Relaxed structures from a DFT study of SiH2Cl2 adsorbed on Ru/Si-terminated CsCl-type RuSi(110) precovered with 12.3 F per nm²

They can include metastable forms and reference structures, such as a clean host or a free molecule. Learned potentials proposed many of the starting structures, and made any amorphous part.

A slab (Cl2F12H2Ru32Si33), relaxed in rev-vdW-DF2 with the first 32 atoms held:
81
Lattice="10.1525 0 0 -3.3842 9.5719 0 0 0 25" pbc="T T F"
Ru 0.846 1.196 6
Si 3.384 1.196 6
Ru 5.922 1.196 6
Si 8.46 1.196 6
Si 0 3.59 6
Ru 2.538 3.59 6
Si 5.076 3.59 6
Ru 7.614 3.59 6
Ru -0.846 5.982 6
Si 1.692 5.982 6
Ru 4.23 5.982 6
Si 6.768 5.982 6
Si -1.692 8.375 6
Ru 0.846 8.375 6
Si 3.384 8.375 6
Ru 5.922 8.375 6
Si 0 0 8.072
Ru 2.538 0 8.072
Si 5.076 0 8.072
Ru 7.614 0 8.072
Ru -0.846 2.393 8.072
Si 1.692 2.393 8.072
Ru 4.23 2.393 8.072
Si 6.768 2.393 8.072
Si -1.692 4.786 8.072
Ru 0.846 4.786 8.072
Si 3.384 4.786 8.072
Ru 5.922 4.786 8.072
Ru -2.538 7.179 8.072
Si 0 7.179 8.072
Ru 2.538 7.179 8.072
Si 5.076 7.179 8.072
Ru 0.872 1.174 9.986
Ru -0.831 5.965 10.03
Ru 4.219 5.95 10.008
Ru 5.925 8.397 10.04
Ru 5.906 1.204 10.062
Si 0.001 3.547 10.1
Ru 2.51 3.559 10.05
Ru 7.636 3.606 10.069
Si 3.45 8.3 10.121
Ru 0.834 8.407 10.088
Si 3.365 1.228 10.158
Si 5.115 3.583 10.193
Si 6.747 6.07 10.235
Si -1.661 8.392 10.17
Si 8.417 1.194 10.257
Si 1.671 6.028 10.26
Ru -0.697 2.299 12.047
Ru 2.647 7.207 12.048
Si 5.074 0.048 12.084
Ru 0.81 4.785 12.093
Ru 5.878 4.885 12.08
Ru -2.459 7.279 12.114
Ru 7.57 0.017 12.172
Ru 2.426 0.209 12.215
Si 1.732 2.481 12.225
Ru 4.193 2.477 12.182
Si -1.643 4.721 12.204
Si 3.571 4.936 12.685
Si 6.749 9.439 12.68
Si 5.83 6.748 13.501
F 1.454 3.308 13.716
F 4.466 7.748 13.662
H -0.72 9.043 13.698
F 7.967 4.587 13.771
H 4.042 2.55 13.935
Si 0.348 6.088 14.016
Si 7.628 1.414 14.111
F -1.023 6.987 14.122
Si 3.305 1.059 14.277
F 8.999 2.331 14.299
F 6.478 2.527 14.289
F 3.365 5.056 14.307
F 1.513 7.208 14.255
F 6.627 9.411 14.322
F 6.127 6.535 15.052
Cl 4.813 0.2 15.376
F 0.336 5.265 15.374
F 7.651 0.582 15.471
Cl 2.02 1.585 15.783

A slab (Cl2F12H2Ru32Si33), relaxed in rev-vdW-DF2 with the first 32 atoms held:
81
Lattice="10.1525 0 0 -3.3842 9.5719 0 0 0 25" pbc="T T F"
Ru 0.846 1.196 6
Si 3.384 1.196 6
Ru 5.922 1.196 6
Si 8.46 1.196 6
Si 0 3.59 6
Ru 2.538 3.59 6
Si 5.076 3.59 6
Ru 7.614 3.59 6
Ru -0.846 5.982 6
Si 1.692 5.982 6
Ru 4.23 5.982 6
Si 6.768 5.982 6
Si -1.692 8.375 6
Ru 0.846 8.375 6
Si 3.384 8.375 6
Ru 5.922 8.375 6
Si 0 0 8.072
Ru 2.538 0 8.072
Si 5.076 0 8.072
Ru 7.614 0 8.072
Ru -0.846 2.393 8.072
Si 1.692 2.393 8.072
Ru 4.23 2.393 8.072
Si 6.768 2.393 8.072
Si -1.692 4.786 8.072
Ru 0.846 4.786 8.072
Si 3.384 4.786 8.072
Ru 5.922 4.786 8.072
Ru -2.538 7.179 8.072
Si 0 7.179 8.072
Ru 2.538 7.179 8.072
Si 5.076 7.179 8.072
Ru 0.868 1.19 9.986
Ru 2.523 3.579 10.013
Ru 7.633 3.617 10.021
Ru -0.836 5.973 10.033
Ru 4.223 5.959 10.034
Ru 5.936 8.378 10.025
Si 3.341 1.222 10.141
Ru 5.913 1.208 10.07
Si 0.009 3.587 10.075
Ru 0.837 8.414 10.083
Si 8.403 1.161 10.193
Si 5.083 3.581 10.187
Si 1.659 6.017 10.245
Si 3.477 8.312 10.21
Si -1.677 8.383 10.198
Si 6.72 6.02 10.292
Si 5.077 0.047 12.049
Ru 9.316 2.31 12.017
Ru 5.923 4.698 12.138
Ru 0.824 4.776 12.096
Ru -2.482 7.233 12.139
Ru 2.576 7.162 12.079
Ru 4.281 9.529 12.102
Ru 2.386 0.191 12.21
Ru 4.027 2.49 12.165
Si 1.585 2.442 12.339
Si -1.629 4.7 12.37
Si 3.526 4.864 12.667
Si 6.782 9.453 12.786
Si 5.849 6.632 13.508
F 4.46 7.593 13.605
H 4.448 2.522 13.823
F 1.304 3.229 13.827
H -0.794 9.213 13.784
F 8.36 4.804 14.043
Si 8.096 2.218 14.082
F 6.65 2.979 14.132
Si 0.45 6.101 14.054
F -0.819 7.125 14.124
Si 3.463 1.133 14.201
F 1.697 7.161 14.236
F 7.548 0.672 14.309
F 3.379 5 14.296
F 6.678 9.48 14.419
F 6.089 6.435 15.072
Cl 4.989 0.167 15.192
F 0.472 5.351 15.448
F 8.811 2.517 15.467
Cl 2.36 1.724 15.823

A slab (Cl2F12H2Ru32Si33), relaxed in rev-vdW-DF2 with the first 32 atoms held:
81
Lattice="10.1525 0 0 -3.3842 9.5719 0 0 0 25" pbc="T T F"
Ru 0.846 1.196 6
Si 3.384 1.196 6
Ru 5.922 1.196 6
Si 8.46 1.196 6
Si 0 3.59 6
Ru 2.538 3.59 6
Si 5.076 3.59 6
Ru 7.614 3.59 6
Ru -0.846 5.982 6
Si 1.692 5.982 6
Ru 4.23 5.982 6
Si 6.768 5.982 6
Si -1.692 8.375 6
Ru 0.846 8.375 6
Si 3.384 8.375 6
Ru 5.922 8.375 6
Si 0 0 8.072
Ru 2.538 0 8.072
Si 5.076 0 8.072
Ru 7.614 0 8.072
Ru -0.846 2.393 8.072
Si 1.692 2.393 8.072
Ru 4.23 2.393 8.072
Si 6.768 2.393 8.072
Si -1.692 4.786 8.072
Ru 0.846 4.786 8.072
Si 3.384 4.786 8.072
Ru 5.922 4.786 8.072
Ru -2.538 7.179 8.072
Si 0 7.179 8.072
Ru 2.538 7.179 8.072
Si 5.076 7.179 8.072
Ru 0.825 1.174 9.987
Ru 5.903 1.196 10.008
Ru 2.539 3.612 10.001
Ru 7.694 3.572 9.976
Si 6.803 5.875 10.136
Ru -0.77 5.984 10.103
Ru 0.857 8.349 10.076
Ru 5.833 8.316 10.117
Si 8.428 1.135 10.232
Si 3.374 1.181 10.189
Si 5.072 3.537 10.151
Si 0.005 3.557 10.157
Si 1.694 5.938 10.185
Ru 4.163 6.002 10.184
Si -1.806 8.378 10.179
Si 3.279 8.425 10.265
Ru 2.408 0.05 11.984
Ru 4.085 2.456 12.045
Ru 6.119 4.545 11.995
Ru 7.592 7.05 11.991
Ru 9.326 2.267 12.137
Si 0.01 7.203 12.127
Ru 7.272 0.119 12.24
Ru 0.896 4.674 12.22
Si 4.885 7.431 12.177
Si 3.589 4.81 12.353
Ru 2.516 7.006 12.402
Si -1.594 4.523 12.632
Si 1.609 2.378 12.689
Si 6.951 2.471 12.831
F -0.972 7.122 13.537
F 5.868 7.267 13.518
F 4.63 4.904 13.726
Si 5.391 0.238 13.818
F 0.475 9.163 13.775
H 0.673 4.672 13.92
H 2.742 7.348 14.03
Si 9.618 0.995 14.139
F 4.679 1.743 14.1
F -2.717 9.448 14.057
F 8.397 4.825 14.227
F 1.942 2.256 14.291
Si 1.701 5.919 14.439
F 4.959 9.548 14.389
F 6.972 2.555 14.463
F 2.457 9.43 15.298
F -0.4 1.679 15.567
Cl 2.825 4.802 15.74
Cl 0.493 6.854 15.806

A slab (Cl2F12H2Ru32Si33), relaxed in rev-vdW-DF2 with the first 32 atoms held:
81
Lattice="10.1525 0 0 -3.3842 9.5719 0 0 0 25" pbc="T T F"
Ru 0.846 1.196 6
Si 3.384 1.196 6
Ru 5.922 1.196 6
Si 8.46 1.196 6
Si 0 3.59 6
Ru 2.538 3.59 6
Si 5.076 3.59 6
Ru 7.614 3.59 6
Ru -0.846 5.982 6
Si 1.692 5.982 6
Ru 4.23 5.982 6
Si 6.768 5.982 6
Si -1.692 8.375 6
Ru 0.846 8.375 6
Si 3.384 8.375 6
Ru 5.922 8.375 6
Si 0 0 8.072
Ru 2.538 0 8.072
Si 5.076 0 8.072
Ru 7.614 0 8.072
Ru -0.846 2.393 8.072
Si 1.692 2.393 8.072
Ru 4.23 2.393 8.072
Si 6.768 2.393 8.072
Si -1.692 4.786 8.072
Ru 0.846 4.786 8.072
Si 3.384 4.786 8.072
Ru 5.922 4.786 8.072
Ru -2.538 7.179 8.072
Si 0 7.179 8.072
Ru 2.538 7.179 8.072
Si 5.076 7.179 8.072
Ru 5.899 1.191 10.038
Ru 2.521 3.574 9.963
Ru 7.605 3.593 9.959
Ru -0.838 5.96 9.974
Ru 0.862 8.367 10.006
Ru 0.827 1.175 10.097
Si 8.455 1.24 10.13
Si 1.646 5.979 10.118
Ru 4.246 5.963 10.082
Ru 5.92 8.411 10.118
Si 3.403 1.228 10.227
Si -0.018 3.596 10.188
Si 5.099 3.564 10.219
Si 6.761 5.964 10.227
Si -1.614 8.396 10.155
Si 3.388 8.353 10.318
Ru 2.542 0.067 12.127
Ru 7.365 0.246 12.107
Ru 9.175 2.442 12.052
Ru 3.984 2.628 12.111
Ru 6.19 4.587 12.137
Ru 0.953 4.75 12.06
Ru -2.303 7.006 12.114
Ru 2.373 7.162 12.109
Si -3.185 9.206 12.215
Si 3.668 4.98 12.324
Si 1.534 2.384 12.565
Si -1.444 4.765 12.742
Si 0.028 7.168 12.807
Si 6.567 2.308 13.1
F 9.579 0.324 13.519
Si 2.289 9.039 13.569
F 4.137 0.104 13.775
F 3.443 5.674 13.822
F 5.203 2.304 14.101
F 1.363 2.346 14.191
Si 6.692 6.784 14.19
F 7.645 2.372 14.34
F -1.189 4.665 14.347
F 5.3 7.581 14.315
F 6.122 5.224 14.374
F 0.127 7.111 14.433
F 2.703 8.86 15.096
F 7.452 7.04 15.56
Cl 2.406 0.207 16.461
Cl 9.215 0.506 16.764
H 0.971 2.671 16.981
Si 0.879 1.246 17.375
H 1.001 1.036 18.836

A slab (F12Ru32Si32), relaxed in rev-vdW-DF2 with the first 32 atoms held:
76
Lattice="10.1525 0 0 -3.3842 9.5719 0 0 0 25" pbc="T T F"
Ru 0.846 1.196 6
Si 3.384 1.196 6
Ru 5.922 1.196 6
Si 8.46 1.196 6
Si 0 3.59 6
Ru 2.538 3.59 6
Si 5.076 3.59 6
Ru 7.614 3.59 6
Ru -0.846 5.982 6
Si 1.692 5.982 6
Ru 4.23 5.982 6
Si 6.768 5.982 6
Si -1.692 8.375 6
Ru 0.846 8.375 6
Si 3.384 8.375 6
Ru 5.922 8.375 6
Si 0 0 8.072
Ru 2.538 0 8.072
Si 5.076 0 8.072
Ru 7.614 0 8.072
Ru -0.846 2.393 8.072
Si 1.692 2.393 8.072
Ru 4.23 2.393 8.072
Si 6.768 2.393 8.072
Si -1.692 4.786 8.072
Ru 0.846 4.786 8.072
Si 3.384 4.786 8.072
Ru 5.922 4.786 8.072
Ru -2.538 7.179 8.072
Si 0 7.179 8.072
Ru 2.538 7.179 8.072
Si 5.076 7.179 8.072
Ru 0.83 1.175 10.012
Ru 5.901 1.185 10.005
Ru 2.557 3.562 9.989
Ru 7.625 3.563 9.985
Ru -0.811 5.969 9.99
Ru 4.258 5.98 10.005
Si -0.001 3.577 10.142
Si 1.734 5.949 10.122
Si 6.803 5.915 10.128
Ru 0.796 8.349 10.094
Si 3.383 1.169 10.227
Si 5.067 3.583 10.205
Si -1.793 8.382 10.207
Ru 5.831 8.377 10.158
Si 8.429 1.161 10.258
Si 3.291 8.425 10.294
Ru 0.942 4.726 12.026
Ru -2.417 6.946 12.023
Ru 2.394 0.034 12.057
Ru 4.172 2.421 12.107
Ru 9.249 2.409 12.125
Ru 5.989 4.783 12.071
Ru 2.636 6.986 12.079
Si -0.048 7.16 12.207
Ru 7.249 0.179 12.266
Si 4.982 7.42 12.276
Si 1.576 2.415 12.569
Si 3.507 4.724 12.586
Si -1.547 4.686 12.71
Si 6.834 2.592 12.778
F 0.589 6.751 13.724
F 5.803 7.255 13.716
Si 5.371 0.212 13.845
F 0.438 9.154 13.793
F -2.716 9.558 13.925
Si 9.607 1.111 14.09
F 4.689 1.69 14.239
F 1.911 2.446 14.181
F 3.571 4.827 14.215
F -1.507 4.948 14.313
F 8.345 0.078 14.358
F 6.891 2.8 14.403
F 2.455 9.215 15.255
F -0.353 1.726 15.538
